Simulation summary

formula & symmetry & system & functional & remark & result \\
\hline
monoclinic Lu4Zr2Nb4GeC8 & P2/m & He interstitial & r²SCAN & in a cell of 38 atoms & binding energy of a single interstitial He atom -0.77 eV; relaxation volume Ω_rel of an interstitial helium atom 4.8 Å^3 \\
hexagonal Ti5Ga3 & P6_3/mcm & He interstitial & r²SCAN & - & binding energy of a single interstitial He atom -1.97 eV; relaxation volume Ω_rel of an interstitial helium atom 6.6 Å^3; difference in total cell magnetic moment (with minus without one interstitial He atom) -1.64 Bohr magnetons \\
Sc2HfC2 & P-3m1 & interstitial He & r²SCAN & - & binding energy of a single interstitial He atom -1.41 eV; relaxation volume Ω_rel of an interstitial helium atom 4.9 Å^3; difference in total cell magnetic moment (with minus without one interstitial He atom) -1.42 Bohr magnetons \\
La3MoN5 & I4/mcm & interstitial He & r²SCAN & - & binding energy of a single interstitial He atom -1.39 eV; relaxation volume Ω_rel of an interstitial helium atom 34.3 Å^3; difference in total cell magnetic moment (with minus without one interstitial He atom) 0.00 Bohr magnetons \\
triclinic Al8CO4N4 & P1 & He interstitial & r²SCAN & - & binding energy of a single interstitial He atom -0.43 eV; relaxation volume Ω_rel of an interstitial helium atom 2.3 Å^3; difference in total cell magnetic moment (with minus without one interstitial He atom) 0.00 Bohr magnetons \\
monoclinic AlNbO4 & - & He interstitial & r²SCAN & - & binding energy of a single interstitial He atom -0.19 eV; relaxation volume Ω_rel of an interstitial helium atom 0.7 Å^3; difference in total cell magnetic moment (with minus without one interstitial He atom) 0.00 Bohr magnetons \\
Sr3Pd4H12 & Im-3m & interstitial He & r²SCAN & - & binding energy of a single interstitial He atom -0.17 eV; relaxation volume Ω_rel of an interstitial helium atom 1.2 Å^3; difference in total cell magnetic moment (with minus without one interstitial He atom) 0.00 Bohr magnetons \\
rhombohedral U3Zr4P8 & R-3m & He interstitial & r²SCAN & - & binding energy of a single interstitial He atom -0.42 eV; relaxation volume Ω_rel of an interstitial helium atom 3.0 Å^3; difference in total cell magnetic moment (with minus without one interstitial He atom) 0.09 Bohr magnetons \\